Computed values

r²SCAN run on Ag4NaCl5 (space group I4/mmm), ε_[001] = +1.5%, uniaxial finished: strain energy = 0.633 meV/atom, axial stress under uniaxial loading (tensile positive) = 0.621 GPa
TM run on Be3CdS3Se (space group Pmm2), ε_[100] = -3%, uniaxial finished: strain energy = 6.357 meV/atom, axial stress under uniaxial loading (tensile positive) = -3.951 GPa